Computed values

Compound	Symmetry	Method	Result
AuCoSc3	Fmmm	r²SCAN	total DOS at the Fermi energy calculated with SOC 0.65 per eV per atom
Zn2Zr2Sc	Cmcm	r²SCAN	Sc 3d orbital occupancy per atom 2.0; centre of gravity of the occupied Sc 3d states with respect to the Fermi energy -1.55 eV; Zr 4d orbital occupancy per atom 3.4; centre of gravity of the occupied Zr 4d states with respect to the Fermi energy -1.56 eV; Zn 3d orbital occupancy per atom 9.9; centre of gravity of the occupied Zn 3d states with respect to the Fermi energy -7.29 eV